Computed values

compound; symmetry; method; elastic constant C44 [GPa]; elastic constant C55 [GPa]; elastic constant C66 [GPa]; elastic constant C15 [GPa]; elastic constant C25 [GPa]; elastic constant C35 [GPa]
Y2Pd3Si2; C2/m; DFT-r2SCAN; 65.3; 38.3; 63.0; -2.6; -12.1; 14.2